- Si(111) slab with Cl surface coverage of 5.2 atoms per square nanometre, built from the bare (2×2) surface with adatoms and rest atoms, reaction 1/2 Cl2(g) → Cl(surface), 1.53 nm² cell: rev-vdW-DF2//r²SCAN+rVV10 (remark: r2SCAN+rVV10 missed its lab check on metals; a rebuilt layer, which a real surface needn't reach) mean reaction energy (from zero up to this coverage) -2.54 eV, mean reaction energy (from 3.9 per nm² up to this coverage) -2.48 eV
- amorphous In-Ga-Zn-O (In:Ga:Zn = 2:1:3), Zn atom (bonded to 5 O; 3.58 Å from the defect) at interstitial H (charge -1; as a hydroxyl; nearest metals Zn at 2.4 Å, Ga at 2.5 Å, Ga at 2.5 Å, Ga at 2.6 Å and Zn at 3.3 Å): r2SCAN (remark: such values missed their lab check; a learned potential made the glass; metals trap two of the electrons, and in HSE06 such forms are almost never as stable as charge +1; includes a lasting rearrangement of the glass) quadrupole coupling C_Q of ⁶⁷Zn 16.0 MHz, field-gradient asymmetry η 0.41
- N substituting for O near the a-Al₂O₃/a-InGaZnO₄ interface, 1.8 Å into the amorphous InGaZnO4 from interface 2, at a site bonded to 2 In + 2 Zn: HSE06 (remark: one site in one model; the glass itself may hold the carrier; includes a wider rearrangement of the stack; not converged with the cell's size; an unsure charge correction; this method missed its lab check; includes rebonding) vertical level above valence band of amorphous InGaZnO4 (charge +4 to +5) 0.37 eV, relaxation energy after the vertical transition (charge +4 to +5) 1.53 eV, mass-weighted displacement ΔQ between the charge states (+5/+4) 9.3 amu^½ Å
- HfF₄(1̄11), reaction Hf(CH3)4* → Hf vacancy + Hf(CH3)4(g) at a top Hf atom (originally bonded to 6 F), 1.78 nm² cell: r²SCAN+rVV10 (remark: not checked against measurements) desorption energy of the etch product 1.51 eV
- β-Si₃N₄(0001) (NH₂: 6.0 nm⁻², NH: 6.0 nm⁻²), band of the N-H stretch of weakly hydrogen-bonded NH bonded to two Si (one mode per cell) at the reacting site after the step N-H* + N-HfCl3* → (N)2HfCl2* + HCl (earlier: HfCl4 binds at N-H and loses Cl as HCl), 1.5 nm² cell: rev-vdW-DF2 (remark: not checked against measurements; the product may have lower forms) infrared intensity (per cell, field normal to the surface) 17 km/mol
- alpha-GeTe, Au interstitial defect, with the pure elements as reservoirs: HSE06 (remark: a lower state may be missing; not checked against measurements) formation energy with Fermi level at valence band top (charge -1) 1.95 eV
- rutile SnO₂ (space group P4₂/mnm), Ga-for-Sn substitution next to a Ga-for-Sn substitution, charge -1, spin 1/2, about Cs symmetry, nucleus: Sn with 6 O at 2.05 to 2.10 Å, 3.64 Å from the atom with the most spin: DD-PBE0 on HSE06 geometries net spin on the atom (in its Voronoi cell) 0.000 electrons
- clean (110)-oriented RuAl surface, surface Al atom (bonded to 6 Ru and 3 Al, and to Ru of the adsorbate; 0.1 Å below the adsorbate-free surface's top heavy atom; one of 2 alike) beside intact adsorbed (2,4-dimethylpentadienyl)(ethylcyclopentadienyl)ruthenium, coverage 1.00 per nm²: r²SCAN+rVV10 (remark: partly dissociated, with a bond stretched by over 18%) shortest bond length Al-Ru 2.48 Å, longest bond length Al-Ru 2.66 Å, shortest bond length Al-Al 2.88 Å, longest bond length Al-Al 2.92 Å, bond length Al-Ru (to the adsorbate) 2.55 Å
- 3C-SiC (space group F4̄3m), Pt interstitial defect, charge +2, no free-carrier scattering, 1e20 defects/cm³: PBEsol (partly with r²SCAN force constants) + T-matrix and Boltzmann transport (remark: the same calculation in r2SCAN missed its lab check on dopants that give free carriers; the defect's scattering is probably a little low; may not be converged in the phonon mesh; from a small supercell, whose images affect the defect strongly) lattice thermal conductivity at 200 K 139 W/(m K), lattice thermal conductivity at 400 K 104 W/(m K), lattice thermal conductivity at 600 K 83.0 W/(m K)
- the reaction HfH(Cp)* → Hf(Cp)* + H* on Hf/N-terminated HfN(100): optB88-vdW//rev-vdW-DF2 (remark: the same calculation in rev-vdW-DF2 missed its lab check) activation barrier from the adsorbed reactant 1.20 eV
- InSb (F-43m) with Ca on 3.12% of the In sites (4.5×10²⁰ cm⁻³), periodic array of neutral dopants, at the undoped r2SCAN+rVV10 lattice, no spin-orbit coupling: LAK on r²SCAN geometries (remark: not checked against measurements) dopant scattering potential for holes (rms matrix element times cell volume, between states 0.48 Å⁻¹ apart and 0.25 eV from the band edge) 54 eV Å³
- CH₃N on Al-terminated NiAl(100): r²SCAN+rVV10//rev-vdW-DF2 (remark: the same calculation in rev-vdW-DF2 missed its lab check) formation energy (against CH4(g), NH3(g) and H2(g)) 0.19 eV
- hydroxyl-terminated wurtzite ZnO(0001) with bridging OH at a surface density of 5.6 nm⁻², Zn atom (in CH3Zn; bonded to C, and to 2 O of the surface) of the adsorbed product of the step O-H* + ZnMe2 → O-ZnMe* + CH4, coverage 0.92 per nm²: PBEsol ΔSCF on r²SCAN+rVV10 geometries (remark: its lab check passed, but had no case like this; the slab has an unscreened polarization field; the slab's own field lowers the top's lines by roughly 0.2 eV against the substrate's; the product may have lower forms) core-level Zn 2p3/2 binding-energy shift (relative to the substrate's own line) 0.75 eV
- a-SiO₂-coated a-InGaZnO₄ (model structure 2), Zn atom (bonded to 4 O at 1.84 to 2.13 Å; 5.4 Å from the defect's centre; 1.7 Å into the amorphous InGaZnO4 from the interface) at an O vacancy with added H (charge +3; 0.3 Å into the amorphous InGaZnO4 from the interface) in a stack: PBEsol ΔSCF on HSE06 geometries (remark: atoms' shifts narrowly missed their lab check; one small model of the interface; includes a wider rearrangement of the stack; atoms move off their sites; the passivant doesn't stay bonded at the defect) core-level Zn 2p binding-energy shift (relative to the mean line inside the amorphous InGaZnO4 without the defect) 1.02 eV, initial-state part of the Zn 2p shift (relative to the mean line inside the amorphous InGaZnO4 without the defect) 1.17 eV, final-state (screening) part of the Zn 2p shift (relative to the mean line inside the amorphous InGaZnO4 without the defect) -0.15 eV
- free-standing Hf₀.₅Zr₀.₅O₂ slab (parent phase: monoclinic P21/c, orientation: (1̄11), cation layers: 6), Hf and Zr in alternate planes, with 2 H2O taken up on each face, doped with 1 La for Hf and 1 interstitial H per 44 Å² cell, dopants in the second cation layer at the face with the higher vacuum level before doping: one-shot HSE06 on r²SCAN+rVV10 orbitals and geometries (remark: not checked against measurements; sensitive to the arrangement of H; the k-mesh can miss a band edge) ionisation energy (face with the higher vacuum level before doping) 7.43 eV, ionisation energy (face with the lower vacuum level before doping) 7.17 eV, electron affinity (face with the higher vacuum level before doping) 1.99 eV, electron affinity (face with the lower vacuum level before doping) 1.72 eV, theoretical band gap (counting any surface states) 5.44 eV
- MgAl₂O₄ (space group Fd3̄m), spinel structure, in tension along [111], other stresses relaxed: r2SCAN distance between the Mg-O neighbours that the load stretches most (at 0% tensile strain) 1.938 Å, distance between the Mg-O neighbours that the load stretches most (at 1% tensile strain) 1.951 Å, distance between the Mg-O neighbours that the load stretches most (at 2.5% tensile strain) 1.972 Å, distance between the Mg-O neighbours that the load stretches most (at 5% tensile strain) 2.013 Å, distance between the Mg-O neighbours that the load stretches most (at 7.5% tensile strain) 2.059 Å, distance between the Mg-O neighbours that the load stretches most (at 10% tensile strain) 2.120 Å
- beta-ZrF₄ (100), ligand transfer F* + CH3OH → OCH3* + HF, which hands OCH3 to a top Zr atom (originally bonded to 6 F), 1.54 nm² cell: RPBE//r²SCAN+rVV10 (remark: r2SCAN+rVV10 missed its lab check on barriers; the saddle may be that of another motion) activation barrier (from the adsorbed state) 0.99 eV, transition-state energy (relative to the separated reactants) 0.47 eV, reverse barrier (from the adsorbed products) 0.02 eV, overall barrier (largest rise from any state to a later one, desorption included) 0.99 eV
- wurtzite AlN (space group P63mc), Hf on Al's site next to Ti on Al's site, charge -1, spin 3/2, about C1 symmetry: PBEsol on HSE06 geometries (remark: the ground state is unsure) net spin on all the Al atoms 0.42 electrons, net spin on all the Hf atoms 0.48 electrons, net spin on all the N atoms 0.59 electrons, net spin on all the Ti atoms 1.51 electrons
- gaseous CoCp(C2Me2)⁺, quartet, cation of: (2-butyne)(cyclopentadienyl)cobalt: r²SCAN-D4//ωB97X-D3(BJ) (remark: the doublet is spin-contaminated, so the true gap may differ much) electronic energy of the doublet relative to the quartet 0.02 eV
- tetragonal SrTiO₃, Au-for-Ti substitution, charge -2, spin 1/2, about C1 symmetry, nucleus: Sr with 11 O at 2.55 to 2.91 Å, 3.4 Å from the atom with the most spin: HSE06 (remark: this charge is never the stable one; some of the distortion may be the host's own; the isotropic part lacks core polarization) principal ⁸⁷Sr hyperfine value (smallest in size) 0.60 MHz, principal ⁸⁷Sr hyperfine value (middle in size) 0.66 MHz, principal ⁸⁷Sr hyperfine value (largest in size) 0.69 MHz
- [InBr₂(H₂O)₄]+ (solvent: water), octahedral, singlet: B3LYP-D4/C-PCM with no outer waters bond length from In to Br 2.577 Å, shortest bond length from In to water 2.276 Å, longest bond length from In to water 2.288 Å
- beta-Ga2O3 (space group C2/m), Be on Ga's site next to Si on Ga's site, charge +1, spin 1/2, on the Ga site with 4 O at a mean 1.84 Å and the Ga site with 4 O at a mean 1.84 Å, about Cs symmetry, nucleus: Ga with 6 O at 1.92 to 2.08 Å, 4.2 Å from the atom with the most spin, mean of 2 alike: HSE06 (remark: the isotropic part lacks core polarization) principal ⁶⁹Ga hyperfine value (smallest in size) -2.71 MHz, principal ⁶⁹Ga hyperfine value (middle in size) -3.30 MHz, principal ⁶⁹Ga hyperfine value (largest in size) -3.46 MHz
- the reaction SiH2I2* → SiHI2* + H* on Si-terminated IrSi(011) (axes b < a < c) precovered with 2.5 CH2CHCH2 per nm², 1.57 nm² cell: harmonic transition-state theory on r²SCAN+rVV10//rev-vdW-DF2 (remark: the same calculation in rev-vdW-DF2 missed its lab check on clean surfaces' barriers; it may split as it lands) log10 of the forward rate constant in s⁻¹ (200 °C) 9.2, log10 of the forward rate constant in s⁻¹ (300 °C) 9.7, log10 of the forward rate constant in s⁻¹ (400 °C) 10.0
- Ru on the W site at the (114)[11̄0] symmetric tilt grain boundary in C11b WSi₂, one solute atom per 0.82 nm²: PBEsol (remark: not checked against measurements) segregation energy from a substitutional site in bulk WSi2 (negative if bound) (most stable site) -1.25 eV
- a free-standing (111) film of 10 cation layers cut from polar orthorhombic (Pca21) Hf0.5Zr0.5O2, polar axis c, Hf and Zr in alternate planes, bare: r²SCAN+rVV10 (remark: not checked against measurements; the k-mesh can miss a band edge) ionisation energy (polarization's positive face) 3.26 eV, ionisation energy (polarization's negative face) 7.22 eV, electron affinity (polarization's positive face) 2.49 eV, electron affinity (polarization's negative face) 6.45 eV, theoretical band gap (counting any surface states) 0.77 eV
- reaction HfBr4* + Si* → HfBr3* + SiBr* on Si-terminated HfSi(210) (axes b < c < a): RPBE//rev-vdW-DF2 activation barrier from the separately adsorbed reactants 1.34 eV
- Zn₂SnO₄ (P₄₁₂₂) with 12.5% of the Sn sites occupied by Zr (1.5×10²¹ cm⁻³), periodic array of neutral dopants, at the undoped r2SCAN lattice, no spin-orbit coupling: TASK on r²SCAN geometries (remark: not checked against measurements) mean energy of the Zr d level in the conduction band (above the valence band edge) 5.76 eV, bottom of the Zr d level in the conduction band (above the valence band edge) 5.30 eV, top of the Zr d level in the conduction band (above the valence band edge) 6.20 eV, filling of the Zr d level in the conduction band 0.0 %, share on Zr of the Zr d level in the conduction band 57 %
- monoclinic HfO₂, Ca-for-Hf substitution next to a vacant O site, on the O site with 3 Hf neighbours at a mean 2.08 Å, net spin 1 μB at charge -1 and 0 μB at charge -2, in a metastable form at charge -2: r2SCAN (remark: this method missed its lab check) transition level above valence band (-1/-2) 4.22 eV, transition level below conduction band (-1/-2) 0.37 eV
- oxygen vacancy in 2:1:1 amorphous In-Ga-Zn oxide (In:Ga:Zn cation ratio): DD-PBE0 (remark: a learned potential made the glass; not checked against measurements; some of its traps are shallow in r2SCAN, and may ionise in a larger cell) standard deviation over sites of the transition level (+2/0, after any downhill hop at each charge) 0.29 eV
- clean Si0.25Ge0.75(001)-2×1, gain peak (mostly the Si-H stretch of SiH bonded to two Ge and Si) in the infrared difference spectrum (after less before, reacting groups only, field normal to the surface, 20 cm-1 line width) of the step AsH3(g) → AsH2* + H* (at the two atoms of one dimer (bare Si and bare Si)), 2.5 nm² cell: r²SCAN+rVV10 (remark: the product may have lower forms) harmonic wavenumber 2159 cm-1
- clean (100)-oriented MgO surface, F atom (bonded to 2 Mg of the surface) of reacted XeF2 (split into Xe (with no bond to the surface) and 2 × F (on Mg)), coverage 0.71 per nm²: r²SCAN on r²SCAN+rVV10 geometries (remark: other products may be lower) Bader charge of F (ground state) -0.89 e, Bader charge of F (with the core hole, counting its charge) -0.03 e, adsorbate's gain of Bader electrons with the core hole (which overstates the charge transfer) 0.13
- amorphous SiO₂ with a surface fluorine density of 4.1 nm⁻², C atom (bonded to 3 H and N; one of 2 alike) of intact adsorbed 1,3-dimethylimidazol-2-ylidene, coverage 0.69 per nm²: PBEsol ΔSCF on r²SCAN+rVV10 geometries (remark: not checked against measurements; one small patch, and a learned potential made the glass; the surface is metastable, as it has a lower form) core-level C 1s binding-energy shift (relative to C bonded to 3 H and N in gaseous IMe) 0.48 eV